Compound & Symmetry & Case & Functional & E(ε) − E(0) [meV/atom] & Average in-plane normal stress (+ tensile, − compressive) [GPa] \\
\hline
ordered PbSe$_{0.5}$Te$_{0.5}$ & R$\bar{3}$m & (0001) in-plane biaxial strain of -1% & PET-OMat-S (machine-learned potential) & 1.052 & -0.566 \\
Ba2BiTaO6 & C2/m & -1% biaxial strain in the (001) plane & DFT-PBEsol & 1.941 & -1.921 \\